Simulation summary

- Ag5 Co1 Sn2 (Pmm2): MACE-MPA-0 (machine-learned potential) shear modulus (Hill average) 20.45 GPa, Young's modulus (Hill average) 56.24 GPa, Poisson's ratio (Hill average) 0.375, longitudinal speed of sound in a polycrystal 3.288 km/s, transverse speed of sound in a polycrystal 1.472 km/s, elastic Debye temperature 187.3 K
- CdCl2-type nickel chloride, -1% biaxial strain in the (0001) plane: PBE+D3(BJ) lowest optical phonon at the zone centre (negative if imaginary) 169.6 cm⁻¹